the protonolysis reaction Nb(CH$_3$O)$_5$(g) + HCOOH(g) → Nb(CH$_3$O)$_4$(HCOO)(g) + CH$_3$OH(g) was studied in PBE0-D3(BJ)//ωB97X-D3(BJ) (remark: the same calculation in ωB97M-V missed its lab check on transition metals' reaction enthalpies), where its enthalpy of reaction at 298 K equals -41.5 kJ/mol.

Within ωB97M-V//ωB97X-D3(BJ), the protonolysis reaction Rh(CH$_3$O)$_2$F$_4$(g) + CH$_3$OH(g) → Rh(CH$_3$O)$_3$F$_3$(g) + HF(g) (remark: this method missed its lab check on transition metals' reaction enthalpies) is found to have an enthalpy of reaction at 298 K of -52.2 kJ/mol, a Gibbs free energy of reaction at 100 °C and 1 bar of -36.6 kJ/mol, a Gibbs free energy of reaction at 200 °C and 1 bar of -32.7 kJ/mol, a Gibbs free energy of reaction at 300 °C and 1 bar of -29.0 kJ/mol and a Gibbs free energy of reaction at 400 °C and 1 bar of -25.5 kJ/mol.

Within ωB97M-V//ωB97X-D3(BJ), the gas-phase reaction Mo(CO)5 + HOSiH2OSiH2OH → MoH(OSiH2OSiH2OH)(CO)5 (second reactant: a molecular model of a pair of neighbouring silanols; surface modeled: silica) (remark: not checked against measurements; the path may end in a higher isomer of the product) is found to have an enthalpy of reaction at 298 K of -30.4 kJ/mol, a Gibbs free energy of reaction at 100 °C and 1 bar of 37.4 kJ/mol, a Gibbs free energy of reaction at 200 °C and 1 bar of 56.3 kJ/mol, a Gibbs free energy of reaction at 300 °C and 1 bar of 75.0 kJ/mol and a Gibbs free energy of reaction at 400 °C and 1 bar of 93.6 kJ/mol.

the gas-phase abstraction pathway from Nb(CH$_3$)$_3$Cl$_2$ + O to Nb(CH$_2$)(CH$_3$)$_2$Cl$_2$ + OH was studied in PW6B95-D3(BJ)//ωB97X-D3(BJ) (remark: the same calculation in ωB97M-V missed its lab check on transition metals' reaction enthalpies; a species has a lower, rearranged form), where its enthalpy of reaction at 298 K equals -26.4 kJ/mol.